DFT results

compound	symmetry	system	functional	Seebeck coefficient without doping at 600 K, with scattering in proportion to the density of states [μV/K]
Bi2 Se1 Te2	R-3m	temperature: 600, bands: hse06	Boltzmann transport with scattering in proportion to the density of states (r2SCAN's bands fitted to HSE06's, with spin-orbit coupling)	27
C1 Se1 Y2	R-3m	temperature: 600, bands: hse06	Boltzmann transport with scattering in proportion to the density of states (r2SCAN's bands fitted to HSE06's, with spin-orbit coupling)	0.0
Bi1 Se2 Tl1	R-3m	temperature: 600, bands: hse06	Boltzmann transport with scattering in proportion to the density of states (r2SCAN's bands fitted to HSE06's, with spin-orbit coupling)	-27
Pb1 Sb2 Te4	R-3m	temperature: 600, bands: hse06	Boltzmann transport with scattering in proportion to the density of states (r2SCAN's bands fitted to HSE06's, with spin-orbit coupling)	-58
Sb2 Se2 Te1	R3m	temperature: 600, bands: hse06	Boltzmann transport with scattering in proportion to the density of states (r2SCAN's bands fitted to HSE06's, with spin-orbit coupling)	-133